Simulation summary

Within r2SCAN with semicore states, an In atom (bonded to 6 O at 2.07 to 2.56 Å) in low-density a-InGaZnO4 (ρ = 4.75 g/cm³) (no defects, quench #3) (remark: such values missed their lab check, which had only other elements; a learned potential made the glass; the sign means little, as η is near 1) is found to have a QCC C_Q for In-115 of -267 MHz.